{"compound": "GST124", "space_group": "R3m", "system": "sheet, 1-layer", "method": "rev-vdW-DF2", "remark": "doubtful", "EA [eV]": 4.94}
{"compound": "LaLuS₃", "space_group": "P2₁/m", "system": "(100) surface, film 6.9 angstroms in thickness", "method": "HSE06@PBE", "EA [eV]": 2.70}